DFT results

Compound	Symmetry	System	Theory	Remark	Result
AlSiCN	P3m1	+3% biaxial strain in the (11-20) plane	PBEsol+D3(BJ)	-	volume 10.8 Å³/atom
CuLiSe	P-6m2, No. 187	-	DFT-PBEsol	without LO-TO splitting	highest zone-center phonon 241 cm-1